DFT results

crystal, symmetry, theory, result
Al13Li12O26 (11-23), "R-3, rhombohedral", r2SCAN, WF 6.52 eV
InY3S6, "Ia-3, cubic", r2SCAN, atomic volume 25.0 Å^3/atom